Computed values

At the r²SCAN level, CuSiY (P-6m2) (element: Cu) shows a binding energy of the loosest Cu atom of 1.58 eV, a volume that the loosest Cu atom takes up of 3.7 Å³ and a change of the cell's net moment with one Cu atom removed of 0.00 μB.